Calculated properties

C18H26N2O10P2 (space group P-1, #2) | r²SCAN+rVV10 | average Bader charge of C 0.22 e | average Bader charge of H 0.22 e | average Bader charge of P 3.65 e | average Bader charge of O -1.41 e | average Bader charge of N -1.38 e
BaCaInN (barium calcium indium nitride) (space group Cmcm, #63) | r²SCAN+rVV10 | number of 5p electrons per barium atom in filled states 5.9 | barycentre of the filled part of the Ba 5p band referenced to the Fermi energy -12.99 eV | number of 5s electrons per indium atom in filled states 1.4 | barycentre of the filled part of the In 5s band referenced to the Fermi energy -4.95 eV | number of 5p electrons per indium atom in filled states 2.2 | barycentre of the filled part of the In 5p band referenced to the Fermi energy -1.36 eV
intermetallic ScHf3Ni2 (space group Pmc21, #26) | r2SCAN | mean ε2 over 800–2500 nm (interband only, no Drude term) 33
Ca2Cu4Ga3Si (calcium copper gallium silicide) (space group P-4m2, #115) | r2SCAN | NN Cu–Ga separation 2.43 Å | NN Cu–Si separation 2.43 Å | NN Ca–Cu separation 3.14 Å
intermetallic V3Mo2Cr (space group Cmmm, #65) | r2SCAN | number of 3d electrons per vanadium atom in filled states 3.9 | barycentre of the filled part of the V 3d band referenced to the Fermi energy -1.61 eV | number of 4d electrons per molybdenum atom in filled states 5.4 | barycentre of the filled part of the Mo 4d band referenced to the Fermi energy -2.18 eV | number of 3d electrons per chromium atom in filled states 5.1 | barycentre of the filled part of the Cr 3d band referenced to the Fermi energy -1.67 eV
stannite Cu2MnGeTe4 | r²SCAN+rVV10 | distance to the convex hull 26 meV atom⁻¹ | crystal binding energy relative to isolated atoms 3.42 eV/atom | density 5.79 g/cm3 | SOC-corrected formation energy -0.193 eV/atom
Na3RhF6 (space group P21/c) | r2SCAN | hole eff. mass (8° from ab-plane normal) 22 m₀ | m_h* along b 32 m₀ | hole mass 8° off the a-axis 39 m₀
Zr2Sb (space group C2/m) | r2SCAN | distance between nearest zirconium atoms 2.89 Å | NN Zr–Sb separation 2.94 Å
CrAt3 (space group R-3, #148) | r²SCAN+rVV10 | N_V (300 K) 5.3e+19 per cm³ | VB1–VB2 splitting in the spin channel of the VBM 0.00 eV | absolute VBM↑–VBM↓ separation 0.16 eV
LaCuSnS3 (lanthanum copper tin sulfide) (space group P21/m, #11) | r2SCAN | average Bader charge of La 1.86 e | average Bader charge of Cu 0.44 e | average Bader charge of Sn 1.14 e | average Bader charge of S -1.15 e
Rb5AuPoO2 (space group P4/mmm, #123) | r²SCAN+rVV10 | formation energy from the elements -1.14 eV/atom
MgS (magnesium sulfide) (space group R3m, #160) | r2SCAN | NN Mg–S separation 2.45 Å